{"compound": "Be2SnGeAs4", "space_group": "I-4, tetragonal", "system": "p-type conduction", "method": "r2SCAN + spin-orbit coupling", "remark": "The undoped crystal's own electrons and holes change the coefficient by 10 μV/K or more up to 10¹⁸ per cm³ at 900 K, and the second set's often at heavier doping and lower temperature too. Those values hang on the gap, and on giving electrons and holes the same relaxation time. r2SCAN usually makes a gap too narrow. HSE06 gives these bands a gap of 1.19 eV", "thermoelectric power at 300 K and a carrier density of 1e+18 cm⁻³ [uV/K]": 384, "thermoelectric power at 300 K and a carrier density of 1e+19 cm⁻³ [uV/K]": 216, "thermoelectric power at 300 K and a carrier density of 1e+20 cm⁻³ [uV/K]": 95, "thermoelectric power at 300 K and a carrier density of 1e+21 cm⁻³ [uV/K]": 35}
{"compound": "Ba2ZnSbP", "space_group": "P21/m", "method": "r2SCAN and r2SCAN+rVV10", "electronic contribution to the dielectric constant": 9.29, "ionic part of the relative permittivity": 8.70, "refractive index n": 3.05, "birefringence Δn": 0.709, "sub-bandgap reflectance": 0.256, "optical polarizability [Å³ per formula unit]": 29.4}
{"compound": "Ca2(Se2O5)(SeO3)", "space_group": "P-1", "system": "at 600 K", "method": "r2SCAN", "cubic anharmonicity of the forces at classical thermal amplitudes as a percentage of the harmonic term": 22, "percent 4-phonon contribution to τ⁻¹ of heat-carrying phonons": 26, "percentage contribution of tunneling to thermal conductivity": 48}
{"compound": "NiInGaO4", "space_group": "Imma", "method": "r2SCAN+U and HSE06", "frequency of the most intense IR-active phonon [cm-1]": 395, "intensity of the strongest IR band [km/mol]": 966, "sum of IR intensities [km/mol]": 4163, "highest LO frequency of the IR-active modes [cm-1]": 691}
{"compound": "BaSnSi3O9", "space_group": "P-6c2", "system": "at 600 K", "method": "r2SCAN", "cubic anharmonicity of the forces at classical thermal amplitudes as a percentage of the harmonic term": 19, "percent 4-phonon contribution to τ⁻¹ of heat-carrying phonons": 15, "percentage contribution of tunneling to thermal conductivity": 30}
{"compound": "Zn3Al2S6", "space_group": "R3, rhombohedral", "method": "r2SCAN", "constant-volume specific heat (Cv, 298 K) [J g⁻¹ K⁻¹]": 0.540}
{"compound": "Sr2ZnN2", "space_group": "I4/mmm, tetragonal", "method": "r2SCAN + spin-orbit coupling", "remark": "The undoped crystal's own electrons and holes change the coefficient by 10 μV/K or more up to 10¹⁸ per cm³ at 900 K, and the second set's often at heavier doping and lower temperature too. Those values hang on the gap, and on giving electrons and holes the same relaxation time. r2SCAN usually makes a gap too narrow. HSE06 gives these bands a gap of 1.64 eV", "relaxation-time-normalized electrical conductivity of the undoped crystal at 600 K [×10¹⁸ per Ω m s]": 0.00017, "relaxation-time-normalized electrical conductivity of the undoped crystal at 900 K [×10¹⁸ per Ω m s]": 0.013}
{"compound": "Cu2Ga2TeS3", "space_group": "C2, monoclinic", "method": "r2SCAN", "bandgap temperature coefficient dE_g/dT at 300 K [meV/K]": -0.22, "ΔEg(ZPR) [meV]": -67, "band gap renormalization at 300 K [meV]": -101, "thermal shift of the energy gap on going from 0 to 300 K [meV]": -34, "average electronic contribution to the dielectric constant": 8.60}
{"compound": "NaTbS2", "space_group": "R-3m, rhombohedral", "system": "p-type conduction", "method": "HSE06", "thermoelectric power at 300 K and a carrier density of 1e+18 cm⁻³ [uV/K]": 600, "thermoelectric power at 300 K and a carrier density of 1e+19 cm⁻³ [uV/K]": 404, "thermoelectric power at 300 K and a carrier density of 1e+20 cm⁻³ [uV/K]": 224, "thermoelectric power at 300 K and a carrier density of 1e+21 cm⁻³ [uV/K]": 94}
{"compound": "Hf2Pd2AlSb", "space_group": "I-42d, tetragonal", "method": "r2SCAN", "electronic contribution to the dielectric constant": 18.0, "ionic part of the relative permittivity": 4.19, "refractive index n": 4.24, "birefringence Δn": 0.031, "sub-bandgap reflectance": 0.382, "optical polarizability [Å³ per formula unit]": 24.7}
{"compound": "Nd2SnS5", "space_group": "Pbam, orthorhombic", "system": "T = 300 K", "method": "r2SCAN", "median group velocity vg of the heat carriers in the direction of maximum thermal conductivity [km s⁻¹]": 2.0, "median relaxation time of heat-carrying phonons along the highest-κ direction [ps]": 5.7}
{"compound": "La3AgO6", "space_group": "P2/m", "method": "r2SCAN + spin-orbit coupling", "remark": "The undoped crystal's own electrons and holes change the coefficient by 10 μV/K or more up to 10¹⁸ per cm³ at 900 K, and the second set's often at heavier doping and lower temperature too. Those values hang on the gap, and on giving electrons and holes the same relaxation time. r2SCAN usually makes a gap too narrow. HSE06 gives these bands a gap of 2.47 eV", "undoped thermopower S at 900 K with relaxation time inversely proportional to the DOS [uV/K]": -655}